Calculated properties

Crystal	Space group	Case	Functional	Remark	Result
ZnCdSiGeAs₄	I-4	-	PBEsol	-	vt (polycrystal) 2.606 km s⁻¹; Debye temperature from elastic constants 303.2 K
MgZr3N	Pm-3m	neutral Mg-on-Zr antisite, 35-atom cell, from the pure elements	r2SCAN+rVV10+SOC	doubtful: it includes the strain energy of another functional's geometry	E_form 1.01 eV
ZnPt₂IrSc₄	R-3m	neutral Sc-on-Pt antisite defect (Sc_Pt), 32-atom simulation cell, with respect to the elemental phases	LDA	doubtful: it includes the strain energy of another functional's geometry	E_form 2.76 eV
Ga₄Pt₆Sr	P-6m2	neutral Ga vacancy (V_Ga) (9-fold site), 33-atom simulation cell, with respect to the elemental phases	PBEsol	doubtful	E_form 1.84 eV
Cu₂RhMg₃	P-3m1	neutral interstitial O atom (Oᵢ), periodic cell with 36 atoms	SOGGA	-	N(E) within ~0.4 eV of EF 0.383 states/eV per atom
Al₆MoZr	P4/mmm	-	r2SCAN	-	unit cell dimension a 3.857 Å; c 8.614 Å
Fe₄YGe₂ (100) surface	P4₂/mnm	7.1-Å-thick slab	PBEsol+DMFT	-	long-time d-shell moment in the paramagnet (maximum over sites) 1.796 μB; maximum instantaneous local moment of a d shell 2.356 μB
Sn₂La₆Te₃S	P-1	neutral La vacancy (V_La) (next to 3 Sn and 3 Te), periodic cell with 36 atoms	r2SCAN	-	N(E) within ~0.4 eV of EF 0.393 states/eV per atom
Rh₂CaGe₂	P4/nmm	-	SOGGA	-	N(E) within ~0.2 eV of EF 0.452 states/eV per atom
ZnPt₂Fe	P4/mmm	Au replacing Fe (Au_Fe), substitution level 1/8	r2SCAN	-	unit cell dimension a 2.807 Å; c 7.217 Å; ⟨d⟩ from the doped site to its 12 NNs 2.772 Å; volumetric strain based on volume per atom 1.341 %
Ni₂TiTaSr₂As₄	C222	-	PBEsol	-	N(E) within ~0.4 eV of EF 0.639 states/eV per atom; G_Hill 30.35 GPa; VRH-averaged elastic modulus E 80.33 GPa; largest normal-mode wavenumber at the simulation cell's Brillouin-zone center 312.1 cm⁻¹; mixing enthalpy with respect to I-4m2 SrTaNiAs₂ and I-4m2 SrTiNiAs₂ -4.403 meV per atom; Voigt-Reuss-Hill Poisson ratio ν_VRH 0.324
AlGaBaTe₄	-	(100)-cut slab, roughly 8 angstroms thick, using the ordered phase's crystallographic axes, outermost tellurium atoms replaced by selenium	LDA	-	calculated smallest valence-to-conduction band gap at the same k-point 1.940 eV